Simulation summary

crystal & case & theory & remark & E_des of the etch product [eV] \\
\hline
bare NiO(100) & reaction NiCl2(PMe3)2* + 2 H* (on O) → Ni vacancy holding 2 H + NiCl2(PMe3)2(g) at a top Ni atom (originally bonded to 5 O), 1.38 nm² cell & r²SCAN+rVV10 & not checked against measurements; another spin state is close in energy & 2.34 \\
fluorinated (-111) facet of m-HfO2 carrying 18.3 F per square nanometre & reaction Hf(CO)2* + 4 F* → Hf vacancy + HfF4(CO)2(g) at a top Hf atom (originally bonded to 6 F; already out on the surface, 6.3 Å from its lattice site), reconstructed surface, 1.31 nm² cell & HSE06-D3(BJ)//r²SCAN+rVV10 & not checked against measurements; the surface has many rebuilt forms, and lower ones may exist; the surface is metastable, as it has a lower form & 2.74 \\
α-AlF3(01-12) at its fivefold site & reaction Al(OiPr)3* → Al vacancy + Al(OiPr)3(g) at a top Al atom (originally bonded to 5 F), 1.92 nm² cell & HSE06-D3(BJ)//r²SCAN+rVV10 & not checked against measurements; a state may be metastable & 4.93 \\
InF3(01-12) & reaction In(CF3COO)* + 2 F* → In vacancy + InF2(CF3COO)(g) at a top In atom (originally bonded to 6 F), 1.17 nm² slab cell & RPBE//r²SCAN+rVV10 & not checked against measurements & 3.27 \\
HfF4(-111) & reaction Hf(acac)* + 3 F* → Hf vacancy + HfF3(acac)(g) at a top Hf atom (originally bonded to 6 F), 1.78 nm² slab cell & ωB97M-V//r²SCAN+rVV10 & not checked against measurements & 3.53 \\
β-ZrF4(100) with one ZrF4 adunit & reaction Zr(CH3CN)2* + 4 F* → ZrF4(CH3CN)2(g) at the added Zr atom (originally bonded to 6 F), 1.54 nm² slab cell & HSE06-D3(BJ)//r²SCAN+rVV10 & not checked against measurements & 3.06 \\
MnCl2(10-14) & reaction Mn(PF3)* + 2 Cl* → Mn vacancy + MnCl2(PF3)(g) at a top Mn atom (originally bonded to 5 Cl), 1.58 nm² slab cell & r²SCAN+rVV10 & not checked against measurements & 2.92 \\
CoCl2(10-14) with one added CoCl2 unit & reaction Co(CO)2* + 2 Cl* → CoCl2(CO)2(g) at the added Co atom (originally bonded to 4 Cl), 1.49 nm² cell & RPBE//r²SCAN+rVV10 & not checked against measurements; another spin state is close in energy; its electronic state is in doubt & 0.18 \\
bare alpha-Al2O3(0001) & reaction AlCl3(PEt3)2* + 3 H* (on O) → Al vacancy holding 3 H + AlCl3(PEt3)2(g) at a top Al atom (originally bonded to 3 O), 1.37 nm² slab cell & rev-vdW-DF2//r²SCAN+rVV10 & not checked against measurements; a state may be metastable; crowded by its periodic images & 2.42 \\
MgCl2(10-14) & reaction Mg(tfac)2* → Mg vacancy + Mg(tfac)2(g) (tfac = trifluoroacetylacetonate) at a top Mg atom (originally bonded to 5 Cl), 1.56 nm² slab cell & ωB97M-V//r²SCAN+rVV10 & not checked against measurements & 2.56 \\
bare hexagonal La2O3(0001) & reaction LaCl3(CO)* + 3 H* (on O) → La vacancy holding 3 H + LaCl3(CO)(g) at a top La atom (originally bonded to 6 O), 1.20 nm² cell & rev-vdW-DF2//r²SCAN+rVV10 & not checked against measurements; a state may be metastable & 4.36 \\
CoF2(110) & reaction Co* + 2 F* → Co vacancy + CoF2(g) at a top Co atom (originally bonded to 5 F), 1.25 nm² slab cell & RPBE//r²SCAN+rVV10 & not checked against measurements; its electronic state is in doubt & 1.94 \\